Computed values

Crystal & Case & Method & Remark & Result \\
\hline
the reaction OH* → H* + O* on Ru(0001) precovered with 7.9 O per nm² & 1.02 nm² cell & r2SCAN+rVV10//rev-vdW-DF2 & not checked against measurements & reaction energy (each species adsorbed separately) 0.13 eV \\
the reaction CH3OH* → CH2OH* + H* on Mo(110) precovered with 7.1 F per nm² & 1.12 nm² cell & optB88-vdW//rev-vdW-DF2 & not checked against measurements; the layer rearranges into a higher form than its reference, and a lower one may exist & reaction energy (each species adsorbed separately) 0.31 eV \\
bare Cu(110) & reaction H2 → H* + H*, 1.08 nm² cell & optB88-vdW//r2SCAN+rVV10 & not checked against measurements & reaction energy (from the separated reactants to the adsorbed products) -0.25 eV \\
amorphous HfO2 & reaction Hf-O + H2 → Hf-H + H-O of one molecule with one Hf-O bond, lowest found in a search over such bonds & r2SCAN+rVV10 & this method missed its lab check on reaction energies; a learned potential made the glass; the search is unsure in glasses with a metal; the attacked bond doesn't fully break & reaction energy (from the free gas and the empty glass, negative if favourable) 0.14 eV \\